DFT results

Ga5Al2SbAs6 (space group R3m, #160) (+3% axial strain in the [11-20] direction) was studied in DFT-r2SCAN (remark: without LO-TO splitting), where its highest zone-center phonon frequency equals 375 cm⁻¹.

Within vdW-DF-C09, La2AgAuIn2Ga4 (space group C2, #5) (-1.6% equibiaxial strain in (001)) is found to have a calculated band gap of 0.00 eV.

Zr3MoRu2 (space group P4/mmm, #123) was studied in DFT-PBEsol, where its lowest optical phonon at the zone centre (negative if imaginary) equals 86.09 cm⁻¹.

ordered TlI0.5Cl0.5 (space group Amm2, #38) (+0.5% equibiaxial strain in (001)) was studied in DFT-HSE06, where its calculated band gap equals 2.31 eV.

Sr4H5F3 (space group P-43m, #215) was studied in DFT (LDA), where its mean electronic relative permittivity equals 3.162, its long-wavelength refractive index (mean over directions) equals 1.778 and its birefringence (extraordinary less ordinary index) equals 0.000.

Within HISS+SOC, MgZr2Al (space group I4/mmm, #139) is found to have a calculated band gap of 0.00 eV.

Within MACE-MPA-0 (machine-learned potential), TaRuAl (space group Cmcm, #63) is found to have a shear modulus (Hill average) of 90.79 GPa, a Young's modulus (Hill average) of 238.2 GPa, a Poisson's ratio (Hill average) of 0.312, a longitudinal speed of sound in a polycrystal of 5.533 km/s, a transverse speed of sound in a polycrystal of 2.894 km/s and an elastic Debye temperature of 384.3 K.

Be3CdS2Se2 (space group R3m, #160) was studied in DFT-r2SCAN, where its volume equals 18.2 Å³ per atom.

Within HISS, Pb2MnI6 (space group P-31m, #162) is found to have a calculated band gap of 3.41 eV.

Within MS-B86bl, BaNdN (space group P4/nmm) is found to have a largest spin moment on one atom of 2.804 μB.

BaGa4 (space group I4/mmm, #139) was studied in DFT-r2SCAN, where its formation energy equals -0.51 eV per atom.

Within DFT-r2SCAN, Cs2InP (space group Amm2, #38) is found to have a formation energy of -0.39 eV per atom.